formula	functional	remark	out-of-plane static εr of the film
film of cubic ZnGa2O4(110) on cubic NiAl(110)	r2SCAN+rVV10	this method missed its lab check	10.5
film of rhombohedral Al2O3(0001) on hexagonal Ru(0001)	r2SCAN+rVV10	this method missed its lab check	11.3
P4/nmm LaOF(100) on Im-3m Nb(110)	r2SCAN+rVV10	this method missed its lab check	15.0
P63/m Si3N4(0001) on Im-3m Mo(111)	r2SCAN+rVV10	this method missed its lab check	7.78
film of tetragonal MgF2(100) on rutile RuO2(100)	r2SCAN+rVV10	this method missed its lab check	5.33
film of tetragonal LaOF(001) on fcc Ag(100)	r2SCAN+rVV10	this method missed its lab check	10.7
R-3c AlF3(01-12) on Fm-3m Ni(100)	r2SCAN+rVV10	this method missed its lab check	4.87
film of SiO2 on SiGe (25% Ge) (001)	r2SCAN+rVV10	not checked against measurements	3.73
film of ferroelectric orthorhombic HfO2(100) on cubic TiC(100)	r2SCAN+rVV10	this method missed its lab check	18.6
film of cubic ZrO2(111) on hexagonal Co(0001)	r2SCAN+rVV10	it rests on a soft mode; this method missed its lab check	37.4
Pm-3m LaAlO3(110), distorted by relaxation, on Pnma SrRuO3(100)	r2SCAN+rVV10	this method missed its lab check	27.1
film of cubic Y2O3(110) on cubic RuAl(110)	r2SCAN+rVV10	this method missed its lab check	12.5
Pca21 HfO2(100) on Im-3m Mo(100)	r2SCAN+rVV10	this method missed its lab check	18.5
film of tetragonal MgF2(101) on fcc Rh(111)	r2SCAN+rVV10	this method missed its lab check	4.81
film of orthorhombic PbZrO3(001) (distorted by relaxation) on β-Mo2N(001)	r2SCAN+rVV10	it rests on a soft mode; this method missed its lab check	90.3
Pnma SrHfO3(010) on Fm-3m Pd(100)	r2SCAN+rVV10	this method missed its lab check	28.6